According to r2SCAN-L, Nb2TaMo6 (space group C2/m) (-1.5% uniaxial strain along [100]) has a density of states within about 0.2 eV of the Fermi level of 0.510 states/eV per atom. According to r2SCAN, Fe2Rh5Pt (space group I4/mmm) has a density of states within about 0.2 eV of the Fermi level of 0.714 states/eV per atom, a spin polarisation near the Fermi level of -0.28 % and a largest spin moment on one atom of 3.285 μB. According to optB88-vdW, Au3TaTe4 (space group P-42m) (+2% biaxial strain in the (001) plane) has a density of states within about 0.2 eV of the Fermi level of 0.101 states/eV per atom. According to r2SCAN, Rh2Au (space group P-3m1) has a density of states within about 0.2 eV of the Fermi level of 1.290 states/eV per atom, a mean Fermi velocity of 3.624 10⁵ m/s, a shear modulus (Hill average) of 85.46 GPa, a Young's modulus (Hill average) of 227.2 GPa, an elastic constant C11 of 373.7 GPa and an elastic constant C12 of 167.6 GPa. At the rev-vdW-DF2 level, ordered SnS0.5Se0.5Te (space group P3m1) shows a density of states within about 0.2 eV of the Fermi level of 0.561 states/eV per atom. At the r2SCAN+rVV10 level, TaSn2S2Se4 (space group P3m1) shows a density of states within about 0.2 eV of the Fermi level of 0.270 states/eV per atom. According to PBEsol, Co5Si (space group Cmmm) (on the lattice of Co5Ge) has a density of states within about 0.2 eV of the Fermi level of 1.228 states/eV per atom, a spin polarisation near the Fermi level of -49.38 %, a largest spin moment on one atom of 1.348 μB, a magnetocrystalline anisotropy (positive for an easy axis) of 0.000 meV/atom, a magnetocrystalline anisotropy per volume (positive for an easy axis) of 0.003 MJ/m³ and an orbital moment of the most magnetic element of 0.054 μB. At the vdW-DF2 level, A15 Zr3Au shows a density of states within about 0.2 eV of the Fermi level of 1.244 states/eV per atom. According to LDA, ZrNi2As2 (space group I4/mmm) has a density of states within about 0.2 eV of the Fermi level of 0.530 states/eV per atom. According to PBEsol, KCoBr3 (space group P63/mmc) (no spin) has a density of states within about 0.2 eV of the Fermi level of 1.076 states/eV per atom and an energy relative to the ferromagnetic start of 368.6 meV per Co atom. According to PBEsol, Zr3NbMn4 (space group Pmmm) has a density of states within about 0.2 eV of the Fermi level of 1.017 states/eV per atom, a spin polarisation near the Fermi level of -35.46 % and a largest spin moment on one atom of 0.551 μB. At the r2SCAN+D3(BJ) level, TcF6 (technetium hexafluoride) (space group R-3) (at 4 GPa) shows a density of states within about 0.2 eV of the Fermi level of 1.545 states/eV per atom. According to PBEsol, MnCr2SiSe6 (space group R3) (-2% biaxial strain in the (0001) plane) has a density of states within about 0.2 eV of the Fermi level of 0.469 states/eV per atom, a spin polarisation near the Fermi level of 32.25 %, a largest spin moment on one atom of 3.388 μB, an energy relative to the unstrained cell of 6.335 meV/atom and a mean in-plane stress, positive in tension of -2.655 GPa. According to OFR2, Zr4Cr2IrRh (space group P4/mmm) (on the lattice of Nb4Cr2IrRh) has a density of states within about 0.2 eV of the Fermi level of 0.644 states/eV per atom, a spin polarisation near the Fermi level of -39.74 % and a largest spin moment on one atom of 0.914 μB. At the PBEsol level, CuSnO3 (copper stannate) (space group R-3) shows a density of states within about 0.2 eV of the Fermi level of 0.542 states/eV per atom, a spin polarisation near the Fermi level of -99.67 % and a largest spin moment on one atom of 0.614 μB. According to r2SCAN+D3(BJ), 1T-tantalum ditelluride (space group P-3m1) has a density of states within about 0.2 eV of the Fermi level of 0.573 states/eV per atom and a mean Fermi velocity of 5.216 10⁵ m/s. According to r2SCAN, CO2 (carbon dioxide) (space group Fm-3m) (at 4 GPa) has a density of states within about 0.2 eV of the Fermi level of 0.597 states/eV per atom and a mean Fermi velocity of 4.178 10⁵ m/s. According to PBEsol, Au3InBi (space group P3m1) (+2% biaxial strain in the (0001) plane) has a density of states within about 0.2 eV of the Fermi level of 0.350 states/eV per atom and a mean in-plane stress, positive in tension of 2.391 GPa. According to r2SCAN, HfTiRuNi (space group P4mm) has a density of states within about 0.2 eV of the Fermi level of 0.789 states/eV per atom and a mean Fermi velocity of 3.367 10⁵ m/s. According to WC, RbTaBr3 (space group P63/mmc) (remark: doubtful: a missing or small moment may come from starting with too little spin, or none) has a density of states within about 0.2 eV of the Fermi level of 0.063 states/eV per atom. At the TPSS level, W2Mo2CrC5 (space group Amm2) (-4.5% biaxial strain in the (001) plane) shows a density of states within about 0.2 eV of the Fermi level of 0.195 states/eV per atom. At the OFR2 level, Ti6CrSb2 (space group Amm2) (+2% uniaxial strain along [001]) shows a density of states within about 0.2 eV of the Fermi level of 1.030 states/eV per atom. At the PBEsol level, Fe4PtPd3 (space group P4/mmm) (on the lattice of Fe4CoPd3) shows a density of states within about 0.2 eV of the Fermi level of 0.660 states/eV per atom, a spin polarisation near the Fermi level of -55.50 % and a largest spin moment on one atom of 2.890 μB. According to PBEsol+SOC, MnAl (manganese aluminum) (space group P4/mmm) (+1.5% uniaxial strain along [110]) has a density of states within about 0.2 eV of the Fermi level of 0.551 states/eV per atom, a largest spin moment on one atom of 2.258 μB and a largest orbital moment on one atom, in size of 0.031 μB. Measurements on unstrained MnAl (τ, P4/mmm) find an ordered moment of 1.94 μB (for Mn).